Computed values

| crystal | symmetry | system | functional | volume [Å^3/atom] |
|---|---|---|---|---|
| LuNbO8Si2 | I-4m2 | - | PET-OMAD-S (machine-learned potential) | 11 |
| Al3InO6 | R-3 | - | LDA | 10 |
| Al4GdY | F-43m | - | PBEsol | 20 |
| Al3In3Mg2 | C222 | - | HSE06 | 21 |
| AlMnMo | I4mm | - | LDA | 13 |
| Ge3Pb3S2Se2Te2 | Cm | - | HSE06 | 28 |
| CuNiSb2Sr2 | P-6m2 | (0001) in-plane biaxial strain of +2.4% | r2SCAN | 27 |
| CaGaH5 | F-43m | - | Hartree-Fock | 12 |
| GeSn | Pmna | uniaxial [010] strain of +1% | GFN1-xTB (tight binding) | 28 |
| BiF6Tl | R-3m | - | LDA | 15 |
| CdIn2SSe2Te | P1 | - | PET-OMAD-S (machine-learned potential) | 29 |
| Sc3Si2 | P4/mbm | - | BEEF-vdW | 19 |